DFT results

1. tetragonal ordered Sn0.5Ge0.5S2 (I-4, #82), +1.5% biaxial strain in the (100) plane: LDA calculated band gap 1.76 eV
2. hexagonal LaHI2 (P63/mmc, #194): LDA calculated band gap 2.77 eV